Within optB88-vdW//rev-vdW-DF2, the (CH₃)₃CNH₂* + O* → CH₃C(CH₂)(CH₃)NH₂* + OH* step on the (0001) surface of Ru (remark: the same calculation in rev-vdW-DF2 missed its lab check) is found to have an activation barrier from the separately adsorbed reactants of 1.57 eV.

the CH₃CH* + O* → CH₂CH* + OH* step on the (110) surface of Mo was studied in r2SCAN+rVV10//rev-vdW-DF2 (remark: the same calculation in rev-vdW-DF2 missed its lab check), where its activation barrier from the separately adsorbed reactants equals 1.36 eV.